DFT results

ZrPtS3Te (P3m1, trigonal), Fe incorporated on the Pt sublattice (Fe_Pt), 1/4 substitution by LDA (remark: doubtful: the moment doesn't fit the electron count, so bands are partly filled on this k-mesh) → total magnetization of the cell 2.898 μB, largest local spin magnetic moment μ_spin 2.293 μB
Li2HgBr4 (P-42m), Sb substituting for Hg, 1 in 4 by GGA-PBEsol → total magnetization of the cell 0.926 μB, largest local spin magnetic moment μ_spin 0.265 μB
zinc-blende AlP (F-43m), W substituting for Al, 1 in 27 by r2SCAN+D3(BJ)-ATM (remark: doubtful: the moment doesn't fit the electron count, so bands are partly filled on this k-mesh) → total magnetization of the cell 2.75 μB, largest local spin magnetic moment μ_spin 1.409 μB
Tl2VF6 (Fm-3m, cubic), neutral vanadium vacancy (Vac_V), 36-atom supercell by HSEsol → total magnetization of the cell 1 μB, largest local spin magnetic moment μ_spin 0.052 μB
Bi3InO6 (R-3, rhombohedral), As incorporated on the O sublattice (As_O) (4-fold site), 1/24 substitution by r2SCAN+D3(BJ)-ATM → total magnetization of the cell 1 μB, largest local spin magnetic moment μ_spin 0.370 μB
Zn7S5SeTe (R3m, rhombohedral), neutral Zn vacancy (V_Zn) (site 6 of 7), 42-atom supercell by r²SCAN (remark: doubtful) → total magnetization of the cell 0.252 μB, largest local spin magnetic moment μ_spin 0.060 μB
WMo3S3Se5 (Pm, monoclinic), Sb incorporated on the Se sublattice (Sb_Se) (site 4 of 5), 1/10 substitution by r2SCAN+D3(BJ)-ATM (remark: doubtful: the moment doesn't fit the electron count, so bands are partly filled on this k-mesh) → total magnetization of the cell 0.654 μB, largest local spin magnetic moment μ_spin 0.152 μB
ZnIrF6 (R-3, rhombohedral), neutral Zn antisite on the Ir site (Zn_Ir), 32-atom supercell by SOGGA → total magnetization of the cell 5 μB, largest local spin magnetic moment μ_spin 1.004 μB
YSc2In3Se6 (C2/m, monoclinic), Pb incorporated on the In sublattice (Pb_In) (site 1 of 2), 1/9 substitution by r2SCAN+rVV10 → total magnetization of the cell 0.998 μB, largest local spin magnetic moment μ_spin 0.290 μB
CuMn4GaSe8 (I-4m2, tetragonal), Ge incorporated on the Mn sublattice (Ge_Mn), 1/8 substitution by HSE → total magnetization of the cell 27.68 μB, largest local spin magnetic moment μ_spin 4.152 μB
RhTeBr, O incorporated on the Br sublattice (O_Br) in a sheet, 1/12 substitution by GGA-PBEsol → total magnetization of the cell 1 μB, largest local spin magnetic moment μ_spin 0.375 μB
Al2MnWO8 (Cmmm, orthorhombic), Ga incorporated on the Al sublattice (Ga_Al), 1/4 substitution by r2SCAN+rVV10 → total magnetization of the cell 6 μB, largest local spin magnetic moment μ_spin 2.594 μB
MgCd7O8 (P3m1, trigonal), Cu incorporated on the Cd sublattice (Cu_Cd) (site 1 of 3), dopant: Cu, 14.3% by SCAN → total magnetization of the cell 1.025 μB, largest local spin magnetic moment μ_spin 0.717 μB
Cu2Ti3O8 (C2/m, monoclinic), neutral Li at an interstitial site (Li_i), 26-atom supercell by HSE (remark: not the ground state) → total magnetization of the cell 3 μB
K3AuSn4 (Pmmn, orthorhombic), neutral Au vacancy (V_Au), 32-atom supercell by r²SCAN (remark: doubtful) → total magnetization of the cell 0.134 μB, largest local spin magnetic moment μ_spin 0.045 μB
Sr3GeO5 (P-43m), Bi substituting for Ge, 1 in 4 by r²SCAN → total magnetization of the cell 1 μB, largest local spin magnetic moment μ_spin 0.185 μB